DFT-r2SCAN run on CaRu2B2 (space group I4/mmm) finished: minimum Ru–B interatomic distance = 2.08 Å, minimum Ca–B interatomic distance = 3.06 Å
DFT-r2SCAN run on BaHg2(BO3)2 (space group P-1) finished: minimum B–O interatomic distance = 1.34 Å, minimum Hg–O interatomic distance = 2.09 Å, minimum Ba–O interatomic distance = 2.63 Å
DFT-r2SCAN run on Ti4C2AsSe (space group P-6m2) finished: minimum Ti–C interatomic distance = 2.17 Å, minimum Ti–As interatomic distance = 2.61 Å, minimum Ti–Se interatomic distance = 2.61 Å
r²SCAN+rVV10 run on Cs2GeOSeS (space group C2/m) finished: minimum Ge–O interatomic distance = 1.84 Å, minimum Ge–S interatomic distance = 2.15 Å, minimum Ge–Se interatomic distance = 2.29 Å, minimum Cs–O interatomic distance = 3.33 Å, minimum Cs–S interatomic distance = 3.43 Å
r²SCAN+U run on Pu7GeCl12 (space group R-3) finished: minimum Pu–Cl interatomic distance = 2.85 Å, minimum Pu–Ge interatomic distance = 2.92 Å
r²SCAN+U run on EuCuP2O7 (space group P-1) finished: minimum P–O interatomic distance = 1.49 Å, minimum Cu–O interatomic distance = 2.03 Å, minimum Eu–O interatomic distance = 2.38 Å
DFT-r2SCAN run on Au4Sc2YSi4 (space group Immm) finished: minimum Si–Si interatomic distance = 2.38 Å, minimum Au–Si interatomic distance = 2.45 Å, minimum Sc–Si interatomic distance = 2.91 Å, minimum Y–Si interatomic distance = 3.05 Å
DFT-r2SCAN run on Zn3Ir2RhZr3 (space group P-62m) finished: minimum Rh–Zn interatomic distance = 2.59 Å, minimum Ir–Zn interatomic distance = 2.69 Å, minimum Zr–Ir interatomic distance = 2.79 Å
DFT-r2SCAN run on ordered IrSn0.5Ge0.5 (space group P21/c) finished: minimum Ir–Ge interatomic distance = 2.46 Å, minimum Ir–Sn interatomic distance = 2.70 Å
DFT-r2SCAN run on Ru2AmBiO7 (space group Imma) finished: minimum Ru–O interatomic distance = 1.99 Å, minimum Am–O interatomic distance = 2.22 Å, minimum Bi–O interatomic distance = 2.25 Å
DFT-r2SCAN run on Ca2PtZn4Ga3 (space group P-4m2) finished: minimum Zn–Ga interatomic distance = 2.45 Å, minimum Pt–Zn interatomic distance = 2.53 Å, minimum Ca–Zn interatomic distance = 3.20 Å
DFT-r2SCAN run on Ni2TiMg3 (space group Fd-3m) finished: minimum Ti–Ni interatomic distance = 2.48 Å, minimum Mg–Ni interatomic distance = 2.80 Å
r²SCAN+rVV10 run on C16H15FN4O (space group P-1) finished: minimum H–N interatomic distance = 1.01 Å, minimum C–H interatomic distance = 1.08 Å, minimum C–O interatomic distance = 1.23 Å, minimum C–N interatomic distance = 1.31 Å, minimum C–F interatomic distance = 1.36 Å, minimum C–C interatomic distance = 1.38 Å
DFT-r2SCAN run on CoTh2Si2 (space group C2/m) finished: minimum Co–Si interatomic distance = 2.35 Å, minimum Th–Co interatomic distance = 2.89 Å, minimum Th–Si interatomic distance = 2.92 Å
r²SCAN+rVV10 run on Dy2PmCs3Te6 (space group C2/m) finished: minimum Dy–Te interatomic distance = 3.10 Å, minimum Pm–Te interatomic distance = 3.16 Å, minimum Cs–Te interatomic distance = 3.74 Å
DFT-r2SCAN run on Ca6P2NCl3 (space group C2/m) finished: minimum Ca–N interatomic distance = 2.49 Å, minimum Ca–P interatomic distance = 2.79 Å, minimum Ca–Cl interatomic distance = 2.93 Å
r²SCAN+U+rVV10 run on Mn5ZnCl12 (space group C2/m) finished: minimum Zn–Cl interatomic distance = 2.47 Å, minimum Mn–Cl interatomic distance = 2.54 Å
DFT-r2SCAN run on ZrLaAs (space group I4/mmm) finished: minimum Zr–As interatomic distance = 2.91 Å, minimum La–As interatomic distance = 3.13 Å
r²SCAN+U+rVV10 run on Rb2CdVCl6 (space group Fm-3m) finished: minimum V–Cl interatomic distance = 2.48 Å, minimum Cd–Cl interatomic distance = 2.59 Å, minimum Rb–Cl interatomic distance = 3.59 Å
DFT-r2SCAN run on ordered Ba0.5Sr0.5Al (space group Amm2) finished: minimum Al–Al interatomic distance = 2.65 Å, minimum Sr–Al interatomic distance = 3.46 Å, minimum Ba–Al interatomic distance = 3.56 Å
r²SCAN+rVV10 run on Cs8At3Br4 (space group C2/m) finished: minimum Cs–Br interatomic distance = 3.64 Å, minimum Cs–At interatomic distance = 3.77 Å
DFT-r2SCAN run on ZnNi4Y2Si3 (space group P-4m2) finished: minimum Ni–Si interatomic distance = 2.27 Å, minimum Ni–Zn interatomic distance = 2.36 Å, minimum Y–Ni interatomic distance = 3.02 Å
DFT-r2SCAN run on AlGaCu2Ni2Ti2 (space group P-4m2) finished: minimum Ni–Al interatomic distance = 2.54 Å, minimum Ti–Ni interatomic distance = 2.54 Å, minimum Ti–Cu interatomic distance = 2.55 Å, minimum Cu–Ga interatomic distance = 2.56 Å
DFT-r2SCAN run on NiAs-type BeSe finished: minimum Be–Se interatomic distance = 2.46 Å
DFT-r2SCAN run on Pd3Sc2Si (space group P63/mmc) finished: minimum Pd–Si interatomic distance = 2.52 Å, minimum Sc–Pd interatomic distance = 2.87 Å
r²SCAN+U run on MnBiNaF6 (space group P-31c) finished: minimum Mn–F interatomic distance = 2.12 Å, minimum Na–F interatomic distance = 2.27 Å, minimum Bi–F interatomic distance = 2.28 Å
DFT-r2SCAN run on Ag3Pt (space group P4/mmm) finished: minimum Ag–Ag interatomic distance = 2.84 Å, minimum Pt–Pt interatomic distance = 2.84 Å
r²SCAN+rVV10 run on CuBaAs (space group P213) finished: minimum Cu–As interatomic distance = 2.42 Å, minimum Ba–As interatomic distance = 3.26 Å
DFT-r2SCAN run on CrFeCuS4 (space group P4122) finished: minimum Cu–S interatomic distance = 2.24 Å, minimum Fe–S interatomic distance = 2.31 Å, minimum Cr–S interatomic distance = 2.38 Å
DFT-r2SCAN run on MoRhP2 (space group P63/mmc) finished: minimum Rh–P interatomic distance = 2.41 Å, minimum Mo–P interatomic distance = 2.47 Å
r²SCAN+U run on CuMn3(PO4)4 (space group Pm) finished: minimum P–O interatomic distance = 1.50 Å, minimum Mn–O interatomic distance = 1.86 Å, minimum Cu–O interatomic distance = 1.89 Å
DFT-r2SCAN run on PdAmI4O12 (space group P1) finished: minimum I–O interatomic distance = 1.81 Å, minimum Pd–O interatomic distance = 2.08 Å, minimum Am–O interatomic distance = 2.44 Å